First-principles data

RbBrF2 in P63/mmc, -2% biaxial strain in the (0001) plane by HSE06 hybrid DFT (remark: without LO-TO splitting) → top zone-centre optical mode 514 cm⁻¹
InGa4Sb5 in R3m by DFT (PBEsol) (remark: without LO-TO splitting) → top zone-centre optical mode 215 cm⁻¹
Ag1 Co2 Ni3 in P4/mmm, No. 123 by r2SCAN meta-GGA (remark: without LO-TO splitting) → top zone-centre optical mode 272 cm⁻¹
Li2 O4 Sr1 Ti1 in I-42m, No. 121, constrained to the Li2BaTiO4 lattice by DFT (PBEsol) (remark: without LO-TO splitting) → top zone-centre optical mode 691 cm⁻¹